Simulation summary

Formula; Symmetry; Case; Functional; Remark; Result; experiment
AsSbTe3; Pnma; 2D form, 3L; sX-LDA; -; ionization energy 5.12 eV; -
AlFe2Mn; I4/mmm; substitutional zinc on the aluminum site (ZnAl), substituted fraction x = 1/8; SevenNet-0 (machine-learned potential); -; substitution energy 1.08 eV; -
Au5AgSi; P4/mmm; -; r2SCAN meta-GGA; -; "lattice constant a 4.193 Å; lattice constant c 7.001 Å"; -
In5NiRh4(110) slab; P4/mmm; 8.8 Å thin film; r2SCAN meta-GGA; -; "mean distance to the nearest neighbour 2.699 Å; distance between the film's outermost nuclei 7.027 Å; shortest distance between two atoms 2.582 Å"; -
AlFeO4; I4_1md; -; HSEsol; not the ground state; net magnetic moment 0.50 μB/atom; -
CoTi4Zr; P4/mmm; -; GGA-PBEsol; -; formation energy -0.13 eV/atom; -
As4GaIn3; Amm2; substitutional germanium on the indium site (GeIn) (site 2 of 4), substituted fraction x = 1/12; DFT-LDA; doubtful: it includes the strain energy of another functional's geometry; substitution energy 0.90 eV; -
AlTa2(001) slab; I4_1/amd; 12.9 Å thin film; rev-vdW-DF2; -; work function 4.73 eV; -
Ir2Co3; I4/mmm; (110) surface, 3.7 Å film; r2SCAN meta-GGA; -; net magnetic moment 1.65 μB/atom; -
HgK2SeTe; P2_1/m; -; MACE-MPA-0 (machine-learned potential); without LO-TO splitting; highest zone-center phonon frequency 189 cm-1; -
Sr2Pt2InSn3; Cm; -; HSE06 hybrid DFT; -; density of states within about 0.2 eV of the Fermi level 0.326 states/eV per atom; -
ScSn2Zr3; P-4m2; neutral interstitial carbon (C_i), 24-atom cell, chemical potentials of the pure elements; vdW-DF3-opt1; doubtful: it includes the strain energy of another functional's geometry; formation energy -0.98 eV; -
K3Sb2; C2/c; substitutional strontium on the potassium site (SrK) (14-fold site), substituted fraction x = 1/18; MS0; doubtful: the average over energy may be far from the value at the Fermi level itself, and can even change the other way; density of states within about 0.4 eV of the Fermi level 0.630 states/eV per atom; -
rhombohedral BiFeO3; R3c; substitutional strontium on the bismuth site (SrBi), substituted fraction x = 1/8; r2SCAN meta-GGA; -; "net spin moment of the cell 1 μB; largest spin moment on one atom 3.881 μB"; -
Cd2N27Sc25; R-3m; distant pair; BEEF-vdW; doubtful: it includes the strain energy of another functional's geometry; interaction energy of the pair (negative for attraction) -0.003 eV; -
CsRbNa4Ag6P4; P2/m; -; HSE06 hybrid DFT; -; computed band gap 1.17 eV; -
O6PtSr2Ti(100) slab; I4/m; 11.0 Å thin film; HISS; -; computed smallest direct gap 2.928 eV; -
Ca2BiSb; R3m; -; GGA-PBEsol; -; computed band gap 0.00 eV; -
Ba2LaRuO6; P-1; Ge substituting for O (site 2 of 3), 1 in 18; GGA-PBEsol; not the ground state; largest spin moment on one atom 1.407 μB; -
Al2FeLiO6(010) slab; C2/m; 12.6 Å thin film; GGA-PBEsol; not the ground state; electron affinity 5.74 eV; -
ZrS; I41md; Hf substituting for Zr, 1 in 18; HSE06 hybrid DFT; -; "computed widest gap near the Fermi level 0.336 eV; computed gap between filled and empty levels 0.336 eV"; undoped ZrS (NaCl type, Fm-3m): band gap 0 eV (a metal, no gap)
CuPtSn2Zn3; P6_3/mmc; substitutional magnesium on the tin site (MgSn), substituted fraction x = 1/12; DFT-LDA; -; density of states within about 0.4 eV of the Fermi level 0.257 states/eV per atom; -
Ta3TeI7; P63mc; sheet, 2 layers; HISS+SOC; -; "computed smallest direct gap 0.824 eV; hole mass (harmonic mean over directions) 1.238 m_e"; -
HfCoAl; P-62m; (10-10) surface, 17.7 Å film; DFT-LDA; -; density of states within about 0.2 eV of the Fermi level 0.799 states/eV per atom; -